Ge2SSe in R-3m by PET-OMat-S (machine-learned potential) → G_VRH 33.92 GPa, E_Hill 85.04 GPa, stiffness matrix element C11 102.0 GPa, stiffness matrix element C12 28.88 GPa, stiffness matrix element C13 43.28 GPa, stiffness matrix element C33 82.95 GPa
CaPbZrTiO6 in Pm, +3% biaxial strain in the (010) plane, other dimensions held by MACE-MPA-0+D3(BJ) (machine-learned potential) → strain energy per atom 13.76 meV/atom, mean biaxial stress (tension positive) 4.825 GPa
TaP4 in P4/mmm by HSE → calculated energy band gap 0.00 eV
LuNbSe4 in P-6m2 by PBE+D3(BJ) (remark: without LO-TO splitting) → ω_max(Γ) 266 cm-1